First-principles data

Calculations on H_i defect in amorphous In-Al-Zn oxide, cation ratio In:Al:Zn = 3:1:2 (E_F at CBM, ½H2 as reference state, 154-atom structure no. 1) with DD-PBE0 (remark: a learned potential made the glass; not checked against measurements) yield a minimum formation energy among the sites for charge +1 of -0.70 eV and a formation energy of the charge -1 defect at its most stable site, with only hydrides counted in the -1 state of 0.26 eV.